First-principles data

transition-state theory on r2SCAN+rVV10 run on TiN(100) (clean surface), reaction [C5H9O2]* + MoO2Cl2 → Cl* + [C5H9O2]MoO2Cl* at a full inhibitor layer of pivalic acid (bound by tBuCOOH → C5H9O2* + ½ H2; 3.9 per nm²), less one molecule per cell,, supercell area 1.78 nm², p_gas = 10 Pa (remark: not checked against measurements; a higher saddle may lie on the way; an unconfirmed saddle; other bonds change too; the adsorbed precursor is ionized, so this holds only at about one per cell; the product can fall back, so it assumes a further step that takes 1 s; with estimated vibrations) finished: log10 of the net rate per site in s⁻¹ at 250 °C, ignoring competing reactions = -20.4, log10 of the net rate per site in s⁻¹ at 400 °C, ignoring competing reactions = -19.3, log10 of the net rate per site in s⁻¹ at 550 °C, ignoring competing reactions = -18.5
LAK + Boltzmann transport run on clean, flat (101) facet of MnP-structured NiSi with Ni termination, termination whose next layer down is (Si) at a depth of 0.21 Å, minimal surface unit cell (remark: the same calculation in r2SCAN missed its lab check on pure metals) finished: diffuse scattering fraction 1 - p (0 for specular scattering) = 0.493, (ρ_film − ρ_0)·t/2 for a thick film with two identical surfaces, averaged over current directions = 13.27 μΩ cm nm, excess resistivity × film thickness per surface, thick-film limit, for current flow along [010] = 10.78 μΩ cm nm, excess resistivity × film thickness per surface, thick-film limit, for current flow along [10-1] = 15.75 μΩ cm nm, 1 - p, unrelaxed (0 for a specular surface) = 0.527, (ρ − ρ_bulk)·d per surface of a thick film in the fully diffuse limit = 26.93 μΩ cm nm
r2SCAN+rVV10 run on hydrogen-terminated germanium (100)-(2×1) with one hydrogen atom at each end of every dimer, band of the skeletal bend at Ge bonded to three Ge and N (mixed with the torsion of CH3 bonded to N; motion of the slab's own bonds; one mode per cell) at the reacting site after the step Ge-H* + SiMe3(NMe2) → Ge-NMe2* + SiHMe3, 1.3 nm² surface cell (remark: the product may have lower forms) finished: harmonic vibrational frequency = 310 1/cm, harmonic wavenumber after deuteration (H → D) = 282 1/cm
r2SCAN+rVV10 run on amorphous Ta2O5 with 4.7 OH per square nanometre, following O-H* + MoO2Cl2 → O-MoO2Cl* + HCl, reaction MoO2Cl* + H2 → MoHOCl(OH)*, surface cell area 1.27 nm² (remark: one patch of a glass that a learned potential made; the precursor's own reaction is doubtful; the reference surface relaxed to a lower form; the slab has a lower form) finished: d_TS(H–O) of the bond formed in the reaction = 1.27 Å, d_TS(Mo–H) of the bond formed in the reaction = 1.92 Å, H-H distance at the transition state, for a bond that the reaction breaks = 1.02 Å, lower limit of the transition-state imaginary frequency = 1470 1/cm
HSE06-D3(BJ) on r2SCAN+rVV10 geometries run on one Ar atom on free-standing monolayer 1H-WS2 with two S vacancies, one in each face and as close as they can be (remark: r2SCAN+rVV10 missed its lab check on the few such cases measured; bonds of the sheet break open; new bonds form within the sheet; an electronic state is unsure; partly strain, at r2SCAN+rVV10's lattice constant) finished: permeation TS energy (gas-phase reference) = 7.39 eV, ΔE‡ for passage through the sheet from the physisorption well = 7.58 eV
ωB97M-V//ωB97X-D3(BJ) run on TiI2⁺ + I dissociation pathway of isolated TiI3⁺ (remark: not checked against measurements; includes a large, rough spin-orbit shift; unsure, as CCSD(T) disagrees) finished: D(0 K) = 2.04 eV
harmonic transition-state theory on RPBE//rev-vdW-DF2 run on surface step Ta(CH3)4Cl* + H* ⟶ Ta(CH3)3Cl* + CH4* on Al3Ta(110) terminated by Al (remark: a lower path, on which other bonds change too, may exist) finished: log10(k_rev/s⁻¹) at 300 °C, per site at unit coverages = -9.9
ωB97M(2)//PBE0-D3(BJ) run on gas-phase reaction SbH2(OiPr) → SbH3 + Me2CO (remark: not checked against measurements) finished: ΔrH(298 K) = 50.4 kJ mol⁻¹
HSE06-D3(BJ) run on amorphous SiO2 surface with 4.1 OH groups per nm², band of the O-H stretch of weakly hydrogen-bonded OH bonded to Si (one mode per cell), 1.5 nm² surface cell (remark: such values missed their lab check in r2SCAN+rVV10; one small patch, and a learned potential made the glass) finished: harmonic vibrational frequency = 3822 1/cm
r2SCAN run on substitutional F at the O site in low-density amorphous InGaZnO4 (ρ = 5.53 g/cm³), O site originally coordinated by Zn (1.98 Å) and three In (2.15, 2.40 and 2.40 Å) (remark: a learned potential made the glass; not checked against measurements; one site in one model; in a larger cell the conduction band may take its electrons) finished: (+/-) CTL below the CBM = -0.81 eV
HSE06 run on zinc-blende BP, Ti-on-B substitution (Ti_B), μ_i = μ_i(pure element) for every species (remark: a hybrid suits this metal reservoir poorly; not checked against measurements) finished: defect formation energy at mid-gap = 3.76 eV, stable charge state q at midgap E_F = 1 e, E_f(q = +1, E_F = E_VBM) = 2.78 eV, E_f(q = 0, E_F = E_VBM) = 3.96 eV
RPBE-D3//r2SCAN+rVV10 run on Si(OEt)4 adsorbed on amorphous Al2O3 with 7.2 F per nm², non-dissociative adsorption, θ = 0.45 nm⁻² (remark: not checked against measurements; one small patch, and a learned potential made the glass; the surface is metastable, as it has a lower form) finished: E_slab+ads − E_slab − E_ads,free = -1.85 eV
harmonic transition-state theory on rev-vdW-DF2 run on surface reaction C2H2(ads) → CHC(ads) + H(ads) on C49-TiSi2(021) with Si termination (lattice parameters a < c < b) (remark: this method missed its lab check on barriers) finished: log₁₀ of the forward rate constant k_f (s⁻¹) at 200 °C = 9.4, log₁₀ of the forward rate constant k_f (s⁻¹) at 300 °C = 10.1, log₁₀ of the forward rate constant k_f (s⁻¹) at 400 °C = 10.5, log10(k_rev/s⁻¹) at 300 °C, per site at unit coverages = 9.5, log₁₀ of the surface reaction probability per collision from the gas phase at 300 °C = 0.0
transition-state theory on r2SCAN on r2SCAN+rVV10 geometries run on OSG network (SiCOH) of composition Si27C18O45H54 with 1.5 silicon atoms per CH3 group, one H2O molecule (remark: not checked against measurements; the glass is a bond-switching model; may hold only below about 10^5 Pa; uncertain by an order of magnitude or more; a real film may be far more permeable; in some cells a lower path may be missing, or the top is approximate, as no saddle converged) finished: decadic logarithm of the gas permeability coefficient in mol/(m s Pa), low-concentration limit, 25 °C, median of 5 model cells = -15.7
r2SCAN run on NbAl3 (I4/mmm), cleavage on the (110) plane, D022 structure, cut between atomic planes 1.35 Å apart, with Al outermost on one side and Nb and Al on the other (remark: r2SCAN probably overstates the clean faces' magnetism) finished: cleavage stress σ at an opening of 1.05 Å (unrelaxed) = 26.0 GPa, cleavage stress σ at an opening of 1.4 Å (unrelaxed) = 16.7 GPa, cleavage stress σ at an opening of 1.9 Å (unrelaxed) = 7.43 GPa, cleavage stress σ at an opening of 2.6 Å (unrelaxed) = 2.73 GPa, cleavage stress σ at an opening of 3.6 Å (unrelaxed) = 0.82 GPa
RPBE run on •N≡Ga3 center near the interface of Al2SiO5 on GaN(0001), 1.1 Å into the GaN from interface 2, the N face, (000-1), of GaN against Al2SiO5, total charge 0, reaction: among the atoms of N• + H2, a step that breaks N-H and forms N-H (remark: one path at one site in one model; not checked against measurements) finished: ΔE_IS vs. DB⁰ + H2(g) = 0.70 eV, ΔE_FS vs. DB⁰ + H2(g) = 0.69 eV, ΔE of reaction, isolated reactants to isolated products = 0.02 eV
CCSD(T)//PBE0-D3(BJ) run on gas-phase reaction SiF3(hmds) → SiF3 + hmds, hmds: bis(trimethylsilyl)amido (remark: not checked against measurements) finished: bond dissociation enthalpy at 298 K = 525.9 kJ mol⁻¹
RPBE//rev-vdW-DF2 run on dissociation of adsorbed OSiO into adsorbed SiO and an adsorbed O atom on Si-terminated PtSi(011) (axes b < a < c) finished: forward barrier E_a,fwd, referenced to the adsorbed reactant = 1.70 eV
ωB97M-V//ωB97X-D3(BJ) run on gas-phase dissociative electron attachment e⁻ + Se(OEt) → Se + OEt⁻ (remark: not checked against measurements) finished: reaction threshold energy from thermochemistry at 0 K = 0.79 eV
transition-state theory on r2SCAN+rVV10 run on amorphous Si3N4 surface with 4.3 NH2 nm⁻² and 4.3 NH nm⁻², reaction HexSH → C6H13S* + H* (by S-H scission, opening one of the surface's Si-N bonds; HexSH = hexanethiol), supercell area 1.16 nm², p_gas = 10 Pa (remark: this method missed its lab check on sticking probabilities; its edge-sharing tetrahedra may be unusually reactive; one patch of a glass that a learned potential made; the slab has a lower form; with estimated vibrations) finished: log10 A (s⁻¹), reaction from the adsorbed state, 250 °C = 11.5, log k (base 10, k in s⁻¹) for the surface reaction from the adsorbed state at 250 °C = 3.7
r2SCAN on r2SCAN+rVV10 geometries run on pristine (-111) facet of m-ZrO2, surface O atom (bonded to 2 Zr, and to C of the adsorbate; 0.1 Å above the adsorbate-free surface's top heavy atom) beside intact adsorbed hexafluoroacetylacetone (enol), surface coverage 0.75 nm⁻² (remark: at best metastable, as a reacted form is lower) finished: Bader charge on O in the ground state = -1.26 e, final-state partial charge on O from Bader analysis, including the charge of the core hole = -0.75 e
HSE06-D3(BJ)//r2SCAN+rVV10 run on H-covered diamond(111), reaction CH3(g) + H* → CH4(g) (abstraction by a radical) at a surface C atom, 0.88 nm² supercell (remark: not checked against measurements) finished: E_ads before reaction (negative = bound) = -0.13 eV, E_rxn (separated products vs. separated reactants) = -0.29 eV, ΔE_rxn from the separated reactants to the adsorbed products, prior to desorption = -0.45 eV, energy cost of desorbing the gaseous product from the surface = 0.16 eV
CCSD(T)//ωB97X-D3(BJ) run on gas-phase dissociative electron attachment e⁻ + CF3OCF=CF2 → CF2CFO⁻ + CF3, parent molecule: perfluoro(methyl vinyl ether) (remark: not checked against measurements) finished: reaction threshold energy from thermochemistry at 0 K = 0.35 eV
CCSD(T)//ωB97X-D3(BJ) run on gaseous AuBr3, name: gold tribromide (remark: not checked against measurements) finished: VIE = 9.96 eV, adiabatic ionization energy (rearranged cation) = 9.11 eV, vertical electron affinity EA_v = 4.05 eV, adiabatic electron affinity (EA_a) = 4.38 eV, anion VDE = 4.58 eV
HSE06 run on diamond cubic Si (Fd-3m), interstitial Ca, net spin 0 μB at charge +2 and 1 μB at charge +1 finished: (2+/+) CTL above the VBM = 0.89 eV, (2+/+) CTL below the CBM = 0.25 eV
HSE06 on r2SCAN geometries run on Zn-site-doped ZnO (P63mc, [Sc]/([Sc]+[Zn]) = 6.25%, N_Sc = 2.6×10²¹ cm⁻³), neutral dopants in a periodic supercell, undoped r2SCAN lattice parameters, without SOC (remark: not checked against measurements) finished: Fermi level position above the conduction band edge of the undoped host in the rigid-band approximation (RBA) at the same electron count = 1.760 eV, density of states at E_F with the host bands unperturbed and E_F shifted to give the same electron concentration = 3.1e+21 per eV per cm³
BEEF-vdW on rescaled rev-vdW-DF2 geometries run on As in place of one Co atom 4.3 Å below the Co/Si-terminated CoSi(100) surface (remark: the same calculation in rev-vdW-DF2 missed its lab check on pure metals; the clean slab may be magnetic) finished: E_f(As_Co) vs. AsH3(g) − 3/2 H2(g) and FM solid Co = 3.71 eV
ωB97M-V//ωB97X-D3(BJ) run on F⁻ + SnBr2 dissociation channel of isolated SnFBr2⁻ (remark: not checked against measurements) finished: D(0 K) = 3.71 eV
r2SCAN+rVV10 run on a free-standing (110) film of 6 cation layers cut from tetragonal (P42/nmc) HfO2, indexed on a 3.6 × 3.6 × 5.2 Å cell, 1×2 cell, bare, held to its symmetry (remark: this method missed its lab check; keeps its phase only while its symmetry is held) finished: percent change in the distance between cation planes 1 and 2 with respect to the bulk (counting inward from each surface and averaging the two) = -4.0 %, percent change in the distance between cation planes 2 and 3 with respect to the bulk (counting inward from each surface and averaging the two) = 2.6 %, percent change in the distance between cation planes 3 and 4 with respect to the bulk (counting inward from each surface and averaging the two) = -0.1 %
HSE06 run on interstitial O in amorphous In-Ga-Zn oxide (In:Ga:Zn = 3:2:1) (remark: a learned potential made the glass; not checked against measurements, and a related check on crystals missed) finished: transition energy E(0/-2), standard deviation over sites = 0.16 eV, standard deviation of ε(0/-2) − E_VBM across sites = 0.18 eV
r2SCAN + spin-orbit coupling + Boltzmann transport with a constant mean free path run on Nb2PdS6 (C2/m), relaxed using the r2SCAN functional, b the shortest axis and a the longest (remark: the same calculation in r2SCAN missed its lab check; without dispersion, so weakly bound layers or chains may lie too far apart; it has a gap, or nearly one, in some functional, so may be no metal; the mean Hall coefficient's sign depends on the scattering that is assumed; so anisotropic that a polycrystal's value can lie far from the mean; numerically unsure, as it hardly conducts in one direction) finished: orientationally averaged weak-field ordinary Hall coefficient at 295 K = -22.1 ×10⁻¹⁰ m³/C
LDA run on La-doped wurtzite GaN with La on 8.33% of cation sites, (0001) monodomain film, in-plane biaxial strain -3%, a single quasi-random Ga44La4N48 configuration (remark: the same calculation in r2SCAN+rVV10 missed its lab check) finished: clamped-film piezoelectric coefficient d33,f along the film normal = 1.55 pm/V